Simulation summary

Sr2In2O5 in No. 121 was studied in r2SCAN, where its CBM effective mass equals 0.32 mₑ.